{"formula": "MnFeCd", "sg": "Pnma", "xc": "DFT (PBEsol)", "K_0 [GPa]": 96}
{"formula": "FeGaU", "sg": "P-62m", "case": "+1.6% [0001] uniaxial strain", "xc": "DFT (PBEsol)", "density of states within about 0.2 eV of the Fermi energy [states/eV per atom]": 1.685, "spin polarisation in the vicinity of the Fermi level [%]": 29.59, "largest single-site spin moment (m_max) [μB]": 0.737, "energy difference ΔE with respect to the unstrained lattice [meV atom⁻¹]": 1.954, "uniaxial stress (tension positive) [GPa]": 2.127}
{"formula": "ordered In0.625Ga0.125Al0.25Sb", "sg": "Cm", "case": "+2% biaxial strain parallel to (001)", "xc": "PET-OMat-S (machine-learned potential)", "energy difference ΔE with respect to the unstrained lattice [meV atom⁻¹]": 1.328, "mean in-plane stress (negative in compression) [GPa]": 1.267}
{"formula": "BGaIn2NP3", "sg": "P1", "case": "+1% biaxial strain parallel to (010)", "xc": "DFT (r2SCAN)", "m_h* (harmonic average over directions) [m₀]": 0.177, "energy difference ΔE with respect to the unstrained lattice [meV atom⁻¹]": 2.114, "mean in-plane stress (negative in compression) [GPa]": 2.002}